First-principles data

Ge5Sn (P6_3mc), neutral Li in an interstitial position, 48-atom cell, Ge-rich
functional: SCAN
remark: doubtful: it includes the strain energy of another functional's geometry
energy of formation: -0.15 eV

SiTe (silicon monotelluride) (C2), two-dimensional (2D) nanosheet, 2 layers
functional: r²SCAN+rVV10
EA: 3.65 eV

Co3GaMg2(10-10) surface (P6_3/mmc), 12.6 Å film
functional: DFT (PBEsol)
net magnetic moment μ: 0.59 μ_B/atom

Ge2MoRu (P2_1)
functional: PET-OMAD-S (machine-learned potential)
S-wave velocity of the polycrystalline material: 3.118 km/s
elastic-constant Debye temperature TD: 423.9 K